{"formula": "interstitial H in amorphous In-Si oxide (In:Si = 14:1)", "xc": "HSE06 (relaxed in HSE06)", "remark": "a learned potential made the glass; not checked against measurements; leaves out levels buried in the valence band; some of its traps are shallow in r2SCAN, and may ionise in a larger cell", "std. dev. over sites of the occupied Kohn-Sham defect eigenvalue, charge -1, hydroxyl adjacent to two trapped electrons [eV]": 0.30}